{"compound": "c-BN", "system": "Be_{B}-Hᵢ associate, charge state 0, Cs symmetry", "method": "HSE06 at r2SCAN's lattice", "hydrogen–nitrogen bond distance in the defect center [Å]": 1.016, "H...N separation between the hydrogen of the defect and the closest acceptor it points towards [Å]": 1.716, "beryllium–hydrogen bond distance in the defect center [Å]": 1.404}